Computed values

Formula; System; Method; Shortest C–Co interatomic distance [Å]; Shortest C–Si interatomic distance [Å]; q_Bader(C solute) [e]; Δδ_n (normal expansion, relative to clean GB) [Å]
C_Si at the Σ9 (221)[1-10] STGB in fluorite-type CoSi2; 0.79 at/nm² of solute; DFT-r2SCAN; 1.85; 2.05; -1.33; -0.06